Simulation summary

With DFT-HSE06, we obtain for a neutral Ca vacancy in CaPd2Sn (P63/mmc) (32-atom cell, from the pure elements) (remark: doubtful: it includes the strain energy of another functional's geometry) a ΔE_f of 3.18 eV.